Compound; Symmetry; System; Method; Remark; log₁₀ solubility of Br (Br/host atomic ratio) at 100 °C; log₁₀ solubility of Br (Br/host atomic ratio) at 400 °C; log₁₀ solubility of Br (Br/host atomic ratio) at 800 °C
Ru; P63/mmc, #194; bromine interstitial, at 1 bar Br2, assuming no compound formation; r2SCAN+rVV10 on rescaled r2SCAN geometries; "not checked against measurements; the small cell strains the interstitial, raising its energy"; -133.8; -76.5; -49.9